First-principles data

When the etch step (*O)3Si(OCH3) + HF(g) + H2O(g) → (*O)2SiF(OCH3) + *OH + H2O(g) (HF breaking the Si-O back bond, with H2O as the proton's relay) on single-silanol-terminated (101) surface of α-cristobalite SiO2 with a hydroxyl density of 4.9 nm⁻² (1.63 nm² supercell) is calculated with HSE06-D3(BJ)//r2SCAN+rVV10 (remark: r2SCAN+rVV10 missed its lab check on barriers), the activation energy from the adsorbed state is 1.27 eV and the energy of the transition state with respect to the infinitely separated reactants is -0.10 eV.
We ran HSE06+D3(BJ)//r2SCAN+rVV10 on a 4-atom Ru cluster on a free monolayer of MoS2, with one top S in 16 missing (lowest form found, unreacted with the surface) (remark: the same calculation in r2SCAN+rVV10 missed its lab check; each separated part has a vacancy of its own; rests on an intact structure that is metastable against reacting with the surface) and found that its energy per atom to break the cluster up completely into isolated adatoms on the surface is -1.05 eV and its ΔE of fission into supported clusters of size 2 and 2 is -0.76 eV.
When an interstitial C atom in monoclinic HfO2 [P21/c] (charge +1, spin 1/2, about C1 symmetry, nucleus: Hf with 7 O at 2.05 to 2.34 Å and 1 C at 2.32 Å, 2.32 Å from the atom with the most spin) is calculated with PBEsol on HSE06 geometries (remark: the isotropic part lacks core polarization), the Hf-177 isotropic HFCC is -13.9 MHz and the ¹⁷⁷Hf anisotropic hyperfine parameter b (A∥ = a + 2b) is -0.49 MHz.
We ran PBEsol + dilute-defect thermodynamics with r2SCAN vibrations on antisite–interstitial pair (Nb_Al + Al_i) in Al3Nb [I4/mmm] (most stable configuration found, D0_22 phase) (remark: not checked against measurements) and found that its log10 of the equilibrium defect site fraction (per lattice site) at 400 °C, on-stoichiometry is -42.0, its base-10 logarithm of the equilibrium number of defects per lattice site at 400 °C in off-stoichiometric material with 0.2 at.% excess aluminum is -51.9 and its base-10 logarithm of the equilibrium number of defects per lattice site at 400 °C in off-stoichiometric material with 0.2 at.% excess niobium is -34.6.